| Crystal | Case | Method | Remark | Quadrupole coupling C_Q of ¹⁷O [MHz] | Field-gradient asymmetry η |
|---|---|---|---|---|---|
| amorphous InGaZnO4 (cooled at 270 K/ps) | O atom (neighbours Zn at 2.09 Å (which has 4 O), In at 2.11 Å (5 O), In at 2.19 Å (6 O), In at 2.22 Å (5 O); 2.65 Å from the defect) at an O vacancy (charge 0; the missing O was bonded to 2 In and 1 Ga; nearest metals Ga at 1.7 Å, In at 2.0 Å, In at 2.5 Å, Zn at 2.9 Å and In at 3.0 Å) | r2SCAN meta-GGA | such values missed their lab check; a learned potential made the glass; the sign means little, as η is near 1 | 2.43 | 0.95 |